{"compound": "a-In-Ga-Zn-O (In:Ga:Zn = 4:1:1) containing an H_i defect", "system": "independent structural model 7 with 174 atoms", "method": "DD-PBE0 + transition-state theory with r2SCAN prefactors", "remark": "a learned potential made the glass; the activation energy is too high, to judge by measurements; corrected for the glass's own relaxation", "activation energy of the defect's diffusivity at charge +1, 100 to 400 °C [eV]": 1.06, "log10 of the Arrhenius prefactor of the diffusivity in cm²/s for charge +1 between 100 and 400 °C": -1.3}
{"compound": "diamond cubic Si", "space_group": "Fd-3m", "system": "Ge on Si's site next to interstitial N, charge -1, C1 symmetry, local vibrational mode: the 2nd highest of 2", "method": "DFT (r2SCAN)", "harmonic ¹⁴N → ¹⁵N isotope shift for the defect N atom [cm-1]": -4.1}